At the r2SCAN+rVV10 level, Bi₅SnIn₇ (space group Cm, No. 8) shows a states at Fermi level with spin-orbit coupling of 0.45 per eV per atom.